MS2 run on PbCdSnS₃ (P3m1), (0001) plane strained biaxially by -0.75% finished: theoretical electronic band gap = 0.45 eV
r2SCAN+D3(BJ) run on Sr₂ScNbO₆ (C2/m) finished: theoretical electronic band gap = 3.48 eV
hybrid DFT (HSE06) run on CdInAlO4 (Imma), on the lattice of MgInAlO4 finished: theoretical electronic band gap = 3.45 eV
hybrid DFT (HSE06) run on LuIr₂B₂N (I4/mmm) finished: theoretical electronic band gap = 0.00 eV
B1WC run on Mg2HgZnTe4 (Pmm2) finished: theoretical electronic band gap = 1.89 eV
HSE12 run on Hf₂Mo (Cmcm), -1% strain applied along the [010] axis finished: theoretical electronic band gap = 0.00 eV
DFT-LDA run on ordered Sn₀.₈₇₅Ge₀.₁₂₅AsSe (P2), external pressure of 4 GPa finished: theoretical electronic band gap = 0.80 eV
optB88-vdW run on AlPO₄ (aluminium phosphate) (P2₁), (001) plane strained biaxially by +1.2% finished: theoretical electronic band gap = 5.36 eV [experimental value: unstrained AlPO4 (phase not stated): optical gap 8.1 eV]